Calculated properties

formula; symmetry; case; theory; result
InGaAl8Sb10; Cm; -; r2SCAN+rVV10; theoretical band gap 1.1 eV
Cl6 Mn1 Ti1; -; sheet; HSEsol; magnetic moment per atom 0.6 μB/atom
Co1 Fe1 O6 Pb2; Fm-3m; -; DFT-PBEsol; "DOS within ~0.2 eV of E_F 0.584 states/eV per atom; spin polarization near the Fermi level -14.49 %; maximum local spin moment 2.657 μB"
Ag7 Cu1 Ni4 Sn4; Pm; +2% (010) biaxial strain; MACE-MPA-0 (machine-learned potential); "E_strained − E_unstrained 3.284 meV per atom; mean in-plane stress (negative in compression) 1.469 GPa"